| Crystal | Symmetry | Functional | Result |
|---|---|---|---|
| hexagonal BaIr3Ge2 | P6/mmm, no. 191 | r2SCAN | Ge 4p PDOS per atom integrated over occupied states 2.9; DOS-weighted average of E − EF over occupied Ge 4p states -4.37 eV |
| Mn7W(PO4)12 | P1 | r2SCAN+U | Mn 3d PDOS per atom integrated over occupied states 4.7; DOS-weighted average of E − EF over occupied Mn 3d states -4.24 eV; W 5d PDOS per atom integrated over occupied states 3.0; DOS-weighted average of E − EF over occupied W 5d states -5.71 eV; P 3p PDOS per atom integrated over occupied states 1.0; DOS-weighted average of E − EF over occupied P 3p states -5.21 eV |